Simulation summary

Task: estimate the ωB97X-D3(BJ) result for the entrance-channel complex of the gas-phase SiCl(OH)3 + H2O → Si(OH)4 + HCl protolysis (singlet spin state).
Answer: Si-Cl distance (bond that the reaction breaks) 2.04 Å, Si-Cl Mayer bond order (bond that the reaction breaks) 1.17, H-O distance (bond that the reaction breaks) 0.97 Å, H-O Mayer bond order (bond that the reaction breaks) 0.98, Si-O distance (bond that the reaction forms) 3.42 Å and Si-O Mayer bond order (bond that the reaction forms) 0.04

Task: estimate the ωB97X-D3(BJ) result for the transition state of the gas-phase ligand exchange TiHCpCl2 + SiH4 → TiH2CpCl + SiH3Cl (singlet path).
Answer: Si-Cl distance (forming bond) 2.30 Å and Si-Cl Mayer bond order (forming bond) 0.65